{"compound": "Ge3SiC2", "space_group": "P3m1", "system": "under 8 GPa", "method": "WC", "density of electronic states g(E) within roughly 0.2 eV on either side of the Fermi level [states/eV per atom]": 0.233}